We ran DFT (r2SCAN) on the (0 1 0) face of intermetallic SrCaPd2Sn4 (Amm2) (top layer SrCaPd2Sn4, then SrCaPd2Sn4) and found that its Δz of surface Pd (positive away from the slab center) is -0.21 angstrom, its Δz of surface Ca (positive away from the slab center) is -0.24 angstrom, its Δz of surface Sn (positive away from the slab center) is 0.15 angstrom and its Δz of surface Sr (positive away from the slab center) is 0.11 angstrom. When the (0 0 1) face of thallium lead iodide (TlPbI3) (Cmcm) (top layer a half layer of TlI, then I, from the bulk band edges) is calculated with hybrid DFT (HSE06), the E_vac − E_VBM is 6.29 eV. When the (1 1 1) face of intermetallic VW2Al (Ama2) (top layer VW, then VW and 2 W) is calculated with DFT (r2SCAN), the work function Φ is 3.59 eV. We ran r²SCAN with HSE06 band edges on interstitial Be in HgBeSe2 (Pna21) (in the growth that favours it most) and found that its formation energy at the VBM for charge state +2 is 0.07 eV and its formation energy at the VBM for charge state 0 is 3.06 eV.